First-principles data

Si-I, B–In defect pair (B_Si–In_Si), lowest-energy configuration for each charge state; DFT-HSE06 (remark: the pair may not be bound); change in formation energy at a hydrostatic volume change of -1.5% (charge -2, Fermi level at the valence band top) -57 meV; change in formation energy at a hydrostatic volume change of +1.5% (charge -2, Fermi level at the valence band top) 51 meV; change in formation energy at -2% biaxial strain in the (001) plane in the most favourable orientation (charge -2, Fermi level at the valence band top) -295 meV; change in formation energy at +2% biaxial strain in the (001) plane in the most favourable orientation (charge -2, Fermi level at the valence band top) -259 meV; change in formation energy at -1% strain under uniaxial stress along [110] in the most favourable orientation (charge -2, Fermi level at the valence band top) -177 meV; change in formation energy at +1% strain under uniaxial stress along [110] in the most favourable orientation (charge -2, Fermi level at the valence band top) -66 meV
Rh [Fm-3m], randomly placed interstitial B atoms, N_defects/N_sites = 2.9/100; DFT-PBEsol; density 12.5 g/cm³; volume change from the perfect crystal with as many sites (uncertain by 0.5 points or more) 1.9 %
bare Cu(111), reaction PhCOOH → C7H5O2* + H* (by C-H scission; PhCOOH = benzoic acid), 0.88 nm² cell, gas at 10 Pa; transition-state theory on rev-vdW-DF2//r2SCAN+rVV10 (remark: this method missed its lab check on sticking probabilities; with estimated vibrations); log10 of the rate constant of the reaction from the adsorbed state in s⁻¹ (250 °C) -1.5
reaction cyclo[C(CH2CH3)(SiCl3)CHCHCHCH]* → (EtCp)* + SiCl3* on Ni/Si-terminated NiSi(010) (axes b < a < c); harmonic transition-state theory on r2SCAN+rVV10//rev-vdW-DF2 (remark: the same calculation in rev-vdW-DF2 missed its lab check on barriers; the barrier may be too low, as DFT didn't follow the whole path); log10 of the forward rate constant in s⁻¹ (200 °C) -8.2; log10 of the forward rate constant in s⁻¹ (300 °C) -4.1; log10 of the forward rate constant in s⁻¹ (400 °C) -1.3; log10 of the backward rate constant in s⁻¹ (300 °C, per site at unit coverages) -13.3; log10 of the reaction probability per collision from the gas (300 °C) -2.6